DFT results

Q: What does r2SCAN + spin-orbit coupling give for C4H3N3 in Pc, no. 7?
A: The valence spin splitting is 0.00 meV and the conduction spin splitting is 0.00 meV.

Q: What does r2SCAN + spin-orbit coupling give for C7H4N4O3Zn in P21/c?
A: The valence spin splitting is 0.00 meV, the valence spin splitting coefficient α is 0.00 eV Å, the conduction spin splitting is 0.00 meV and the conduction spin splitting coefficient α is 0.00 eV Å.

Task: estimate the r2SCAN + spin-orbit coupling result for CdNa2S4Zr in P2/m, no. 10.
Answer: valence spin splitting 0.00 meV, valence spin splitting coefficient α 0.00 eV Å, conduction spin splitting 0.00 meV and conduction spin splitting coefficient α 0.00 eV Å

Task: estimate the r2SCAN + spin-orbit coupling result for C12H13NO8 in P-1.
Answer: valence spin splitting 0.00 meV, valence spin splitting coefficient α 0.00 eV Å, conduction spin splitting 0.00 meV and conduction spin splitting coefficient α 0.00 eV Å